DFT results

Q: What does r2SCAN give for the recoil ejection of O from the surface of initially bare TiN(100), then modified (N replaced by 2 O: 8.4 per nm²) (O knocked outward at 0° to the surface normal, no atom higher, 2 O-Ti bonds to the substrate, 0.71 nm² supercell at 0 K)?
A: The mean length of its O-Ti bonds to the surface (before the kick) is 1.83 Å, the Bader charge of the kicked O (before the kick) is -1.13 e and the mean Bader charge of the Ti bonded to it (before the kick) is 2.14 e.

Task: estimate the r2SCAN result for the recoil ejection of O from the surface of bare anatase TiO2(101) (oxygen at a depth of 0.64 Å from the slab's highest atom, attached through 3 O–Ti bonds, recoiling perpendicularly outward, 0 K, 1.16 nm² cell).
Answer: mean length of its O-Ti bonds to the surface (before the kick) 1.98 Å, Bader charge of the kicked O (before the kick) -1.18 e and mean Bader charge of the Ti bonded to it (before the kick) 2.23 e